According to N12-SX, GaIn3P3As (Pm, monoclinic) (under 2 GPa pressure) has a cell volume per atom of 24.1 A^3/atom.